First-principles data

Formula  Symmetry  System  Functional  Remark  Result
TaBi2AgTe2O10  P-1  -  HSE06  -  computed bandgap 3.72 eV
Ti3HfGe4Sb4  Pmma  -  r²SCAN  -  average volume per atom 19.3 Å³/atom
GeSi7O16  P3_121  -  r²SCAN  -  K0 40 GPa
RuCaGe3  Pm-3n  (211) slab  r²SCAN  -  WF 3.93 eV
Sn5Zn12Si7N24  P1  (-111) slab  r²SCAN  may be polar  E_surf 1.88 J m⁻²
ThH2S  Pmmn  -  r²SCAN  -  net spin moment 0.00 Bohr magnetons per atom
CsSiF5  P2_12_12_1  -  r²SCAN+rVV10  -  enthalpy of formation -3.45 eV per atom
Na2Y2Hg3  P4mm  -  r²SCAN+rVV10  -  crystal elongation from the Wulff construction 1; flatness of the Wulff polyhedron 3; Wulff area fraction of the main facet family 59 %; mean surface energy of the equilibrium morphology 0.50 J m⁻²; 5 nm particle formation energy -0.273 eV per atom; ECS sphericity 0.74
Zr2Be2Sb  R-3m  -  r²SCAN  -  enthalpy of formation -0.40 eV per atom
WTa2O3  P4/mmm  (110) slab  r²SCAN  -  E_surf 2.17 J m⁻²
Al2GeTe2  P21/m  -  r²SCAN+rVV10  -  net spin moment 0.00 Bohr magnetons per atom
Mo8GdCa7Sr8Ba8O47N  P1  -  r²SCAN  -  K0 121 GPa
W2B3  Pnma  dilute Cu impurity  r²SCAN  -  Cu solution enthalpy 2.37 eV; E_sol(Cu) at the solubility limit 2.37 eV; ΔV_rel(Cu) -0.6 Å3; solution enthalpy difference (at saturation minus from the element) 0.00 eV
Hf9C6As4  P-3m1  -  r²SCAN  -  theoretical density 11.49 g/cc; energy above the convex hull of competing phases 68 meV/atom; atomization energy per atom 7.02 eV per atom; density of states at the Fermi level 0.36 per eV per atom
HfTe4  P4/nbm  -  r²SCAN+rVV10  -  average volume per atom 30.8 Å³/atom
LiNa2SbTe3  P2_13  -  HSE06  -  computed bandgap 2.03 eV